Calculated properties

## GeZrO3 (space group Pm-3m)
rev-vdW-DF2+U results
onset of strong absorption (10 per μm): 2.498 eV
reflectance at 589 nm: 30.82 %
refractive index at 589 nm: 3.474
extinction coefficient at 589 nm: 0.266
refractive index at 193 nm: 1.480
extinction coefficient at 193 nm: 1.524

## Ga2Al2NAs3 (space group P-4m2)
r2SCAN meta-GGA results
onset of strong absorption (10 per μm): 2.022 eV
reflectance at 589 nm: 30.17 %
refractive index at 589 nm: 3.354
refractive index at 193 nm: 1.711
extinction coefficient at 193 nm: 2.786

## chalcopyrite CuBSe2 (space group I-42d)
HSE06 hybrid DFT results
onset of strong absorption (10 per μm): 3.650 eV
reflectance at 589 nm: 23.07 %
refractive index at 589 nm: 2.848
extinction coefficient at 589 nm: 0.000
refractive index at 193 nm: 2.104
extinction coefficient at 193 nm: 1.838

## åkermanite (dicalcium magnesium disilicate)
HSE06 hybrid DFT results
onset of strong absorption (10 per μm): 7.544 eV
reflectance at 589 nm: 5.683 %
refractive index at 589 nm: 1.626
extinction coefficient at 589 nm: 0.000
refractive index at 193 nm: 1.833
extinction coefficient at 193 nm: 0.000
measured: refractive index 1.63 (akermanite, at 589 nm, single value for birefringent crystal)

## chalcopyrite-type CuPN2, -2.4% uniaxial strain along [001], other dimensions held
DFT (PBEsol) results
onset of strong absorption (10 per μm): 3.124 eV
reflectance at 589 nm: 22.92 %
refractive index at 589 nm: 2.837
extinction coefficient at 589 nm: 0.022
refractive index at 193 nm: 2.207
extinction coefficient at 193 nm: 0.978

## TiZr2S5Se (space group Cm), -2.25% biaxial strain in the (001) plane
PBE0 results
onset of strong absorption (10 per μm): 2.507 eV
reflectance at 589 nm: 31.70 %
refractive index at 589 nm: 3.575
extinction coefficient at 589 nm: 0.067
refractive index at 193 nm: 2.441
extinction coefficient at 193 nm: 1.530

## KAlSiO4 (space group I-4)
r2SCAN0 results
onset of strong absorption (10 per μm): 9.203 eV
reflectance at 589 nm: 3.457 %
refractive index at 589 nm: 1.457
extinction coefficient at 589 nm: 0.000
refractive index at 193 nm: 1.540
extinction coefficient at 193 nm: 0.000
measured: KAlSiO4 (kaliophilite): refractive index 1.532 (at 589 nm)

## antimony trioxide (Sb2O3) (space group R-3c)
r2SCAN-L results
onset of strong absorption (10 per μm): 3.039 eV
reflectance at 589 nm: 21.73 %
refractive index at 589 nm: 2.746
extinction coefficient at 589 nm: 0.000
refractive index at 193 nm: 2.156
extinction coefficient at 193 nm: 2.089
measured: Sb2O3 (valentinite): refractive index 2.35 (biaxial crystal)

## Mg2Cd2S3Se (space group Pmm2)
CAM-B3LYP results
onset of strong absorption (10 per μm): 5.846 eV
reflectance at 589 nm: 10.07 %
refractive index at 589 nm: 1.930
extinction coefficient at 589 nm: 0.000
refractive index at 193 nm: 2.429
extinction coefficient at 193 nm: 0.181

## CdZnTe2 (cadmium zinc telluride) (space group P-4m2), +1% uniaxial strain along [110]
r2SCAN meta-GGA results
onset of strong absorption (10 per μm): 2.586 eV
reflectance at 589 nm: 27.44 %
refractive index at 589 nm: 3.185
extinction coefficient at 589 nm: 0.207
refractive index at 193 nm: 1.554
extinction coefficient at 193 nm: 2.398

## MgHg2S3 (magnesium mercury sulfide) (space group Cc)
TASK results
onset of strong absorption (10 per μm): 2.911 eV
reflectance at 589 nm: 19.62 %
refractive index at 589 nm: 2.554
extinction coefficient at 589 nm: 0.282
refractive index at 193 nm: 1.809
extinction coefficient at 193 nm: 0.307

## Cs2SnH5F (space group I4mm)
HSE06 hybrid DFT results
onset of strong absorption (10 per μm): 5.414 eV
reflectance at 589 nm: 7.048 %
refractive index at 589 nm: 1.723
extinction coefficient at 589 nm: 0.000
refractive index at 193 nm: 2.120
extinction coefficient at 193 nm: 0.475